{"formula": "TiIrCuGa", "sg": "F-43m", "xc": "RPA@r2SCAN", "formation energy [eV/atom]": -0.53}
{"formula": "AgIn2Au", "sg": "I4mm", "xc": "hybrid DFT (HSE06)", "remark": "doubtful: it includes the strain energy of another functional's geometry", "formation energy [eV/atom]": -0.09}
{"formula": "Cu2CdSiSe2Te2", "sg": "Fmm2", "xc": "DFT-LDA", "remark": "doubtful: it includes the strain energy of another functional's geometry", "formation energy [eV/atom]": -0.12}
{"formula": "AuAlS2", "sg": "R-3m", "xc": "PBEsol+D3(BJ)", "remark": "doubtful: it includes the strain energy of another functional's geometry", "formation energy [eV/atom]": -0.79}
{"formula": "ordered Sn0.25Si0.75", "sg": "Pmmn", "xc": "DFT (PBEsol)", "formation energy [eV/atom]": 0.09}
{"formula": "nickel monosulfide (NiS)", "sg": "Fm-3m", "measured": "NiS (phase not stated): formation enthalpy = -20.4 kcal/mol (291 K, precipitated solid)", "xc": "hybrid DFT (HSE06)", "remark": "doubtful: a missing or small moment may come from starting with too little spin, or none", "formation energy [eV/atom]": -0.24}
{"formula": "WNi", "sg": "Pmma", "xc": "MS-PBEl", "formation energy [eV/atom]": 0.05}
{"formula": "AlGa3N2P2", "sg": "P3m1", "xc": "DFT (PBEsol)", "formation energy [eV/atom]": -0.28}
{"formula": "zinc metasilicate (ZnSiO3)", "sg": "Pm-3m", "measured": "ZnSiO3 (phase not stated): formation enthalpy = -1262 kJ/mol", "xc": "MACE-MPA-0 (machine-learned potential)", "formation energy [eV/atom]": -1.90}
{"formula": "Ga2Al3P2As3", "sg": "R3m", "xc": "DFT (PBEsol)", "formation energy [eV/atom]": -0.42}
{"formula": "PtAl", "sg": "Pnma", "measured": "PtAl (P213): formation enthalpy = -47.95 kcal/mol (298 K)", "xc": "DFT (PBEsol)", "formation energy [eV/atom]": -0.95}
{"formula": "MgCd2Zn3Se6", "sg": "P3m1", "xc": "hybrid DFT (HSE06)", "formation energy [eV/atom]": -0.90}
{"formula": "AlGa3C2O2", "sg": "Fmm2", "xc": "SevenNet-l3i5 (machine-learned potential)", "formation energy [eV/atom]": -0.76}
{"formula": "Ta2CoNi3", "sg": "R-3m", "xc": "mBEEF", "formation energy [eV/atom]": -0.21}
{"formula": "Sc2ZrPdCu2Al3", "sg": "Amm2", "xc": "r2SCAN+SOC", "remark": "doubtful: it relaxed to a cell whose proportions differ from the given one's by over 8%", "formation energy [eV/atom]": -0.62}
{"formula": "Ga2InAsS3", "sg": "Cm", "xc": "DFT-LDA", "formation energy [eV/atom]": -0.60}
{"formula": "CuIn4AlTe8", "sg": "P-42m", "xc": "hybrid DFT (HSE06)", "formation energy [eV/atom]": -0.46}
{"formula": "Zr2MoRu", "sg": "Fm-3m", "xc": "PET-OMAD-S (machine-learned potential)", "formation energy [eV/atom]": -0.26}
{"formula": "AuSeO3", "sg": "P-1", "xc": "rVV10", "formation energy [eV/atom]": -0.42}
{"formula": "Hf2ZrTaN4", "sg": "P3m1", "xc": "mBEEF", "formation energy [eV/atom]": -1.60}
{"formula": "Cs2PbClI5", "sg": "I4mm", "xc": "r2SCAN+rVV10", "formation energy [eV/atom]": -1.32}
{"formula": "BaSrAg2Ga6", "sg": "Amm2", "xc": "MACE-MPA-0 (machine-learned potential)", "formation energy [eV/atom]": -0.39}
{"formula": "Mg2ScAg", "sg": "F-43m", "xc": "rev-vdW-DF2", "formation energy [eV/atom]": -0.13}
{"formula": "Zn2PAt", "sg": "I-42d", "xc": "PET-MAD-S 1.6+D3(BJ) (machine-learned potential)", "formation energy [eV/atom]": -0.43}